DFT results

At the r2SCAN meta-GGA level, BaP2RhRu (#119) shows a V/N of 19.9 Å³/atom.
At the DFT (PBEsol) level, a neutral silicon antisite on the gold site in Au2Si2Tb (#139) (25-site supercell) shows a density of states within about 0.4 eV of the Fermi energy of 1.379 states/eV per atom, a spin polarisation of the electronic states near the Fermi level of -81.33 %, a total spin moment per cell of 28.64 Bohr magnetons and a highest spin moment of any atom of 5.763 Bohr magnetons.
According to HSE06 hybrid DFT, Cs3RbSb4Sr4 (#107) has an electron effective mass of 0.23 m_e.
At the DFT (PBEsol) level, YMnGeO5 (P-1) shows a highest spin moment of any atom of 3.178 Bohr magnetons.
At the DFT (PBEsol) level, Al2As7Ga6Sb (#8) shows a V/N of 23.7 Å³/atom.
According to OFR2, Mo6NbTi (#38) has a density of states within about 0.4 eV of the Fermi energy of 0.649 states/eV per atom.
According to DFT (PBEsol), palladium-site silver in PdSr6Zn (#163) (1-in-4 replacement) has a density of states within about 0.4 eV of the Fermi energy of 0.967 states/eV per atom.
At the HISS level, the AuCoHf2(001) surface (#11) (12.2 Å thick film) shows a computed E_gap of 0.00 eV.